First-principles data

Q: What does vdW-DF-cx give for a germanium substitutional on tungsten (Ge_W) in ditungsten boride (W2B) (I4/mcm, tetragonal) (1 out of 16)?
A: The DOS within ~0.4 eV of E_F is 0.504 states/eV per atom.

Task: estimate the r²SCAN-L result for a neutral hydrogen interstitial defect (H_i) in C5Hf5NTi (P2/m, monoclinic) (periodic cell with 24 atoms).
Answer: DOS within ~0.4 eV of E_F 0.171 states/eV per atom

Task: estimate the SOGGA result for a neutral ruthenium monovacancy (V_Ru) (11-fold site) in P4Ru6Zr (P-6m2, hexagonal) (periodic cell with 33 atoms).
Answer: DOS within ~0.4 eV of E_F 0.443 states/eV per atom

Task: estimate the rSCAN result for ordered Zr1.5Ti0.5B (Cm, monoclinic).
Answer: DOS within ~0.4 eV of E_F 0.762 states/eV per atom

Task: estimate the optB86b-vdW result for Hf2S10TaZr2 (P-3m1, trigonal).
Answer: DOS within ~0.4 eV of E_F 0.220 states/eV per atom

Q: What does optB86b-vdW give for CGaTa2 MAX phase (P6_3/mmc, hexagonal)?
A: The DOS within ~0.4 eV of E_F is 0.362 states/eV per atom.

Task: estimate the DFT (LDA) result for a platinum substitutional on iridium (Pt_Ir) (site 2 of 3) in IrRu3 (P3m1, trigonal) (dopant: Pt, 11.1%) (remark: doubtful: the k-mesh, or the interpolation on it, may be too coarse).
Answer: DOS within ~0.4 eV of E_F 0.847 states/eV per atom

Task: estimate the DFT-r2SCAN result for a lead substitutional on tin (Pb_Sn) in SnTi3 (Pm-3m, cubic) (1 out of 8).
Answer: DOS within ~0.4 eV of E_F 1.348 states/eV per atom

Q: What does DFT-r2SCAN give for As3La2Pd4Te (P-4m2, tetragonal)?
A: The DOS within ~0.4 eV of E_F is 0.454 states/eV per atom.

Q: What does DFT-HSE06 give for a neutral selenium monovacancy (V_Se) (site 1 of 2) in scandium monoselenide (ScSe) (P6_3/mmc, hexagonal) (periodic cell with 32 atoms)?
A: The DOS within ~0.4 eV of E_F is 0.402 states/eV per atom.

Task: estimate the DFT (LDA) result for a titanium substitutional on aluminum (Ti_Al) (next to 6 Al and 6 Co) in Al5Co2 (P6_3/mmc, hexagonal) (1 out of 20).
Answer: DOS within ~0.4 eV of E_F 0.316 states/eV per atom

Task: estimate the DFT (LDA) result for a neutral Zr-on-V antisite in VZrCN (R-3m) (32-atom cell).
Answer: DOS within ~0.4 eV of E_F 0.412 states/eV per atom

Q: What does HSE12s give for BGe2Hf6 (P31m, trigonal)?
A: The DOS within ~0.4 eV of E_F is 0.443 states/eV per atom.

Task: estimate the WC result for Cu substituting for Rh in Mg3TiRh4 (P4/mmm) (1 in 16).
Answer: DOS within ~0.4 eV of E_F 0.353 states/eV per atom

Q: What does WC give for Pt7Cu (Fm-3m)?
A: The DOS within ~0.4 eV of E_F is 1.172 states/eV per atom.

Task: estimate the DFT-PBEsol result for a neutral platinum monovacancy (V_Pt) in AgPt2Y5 (I4/mcm, tetragonal) (periodic cell with 32 atoms) (remark: doubtful: it relaxed to a cell whose proportions differ from the given one's by over 8%).
Answer: DOS within ~0.4 eV of E_F 1.093 states/eV per atom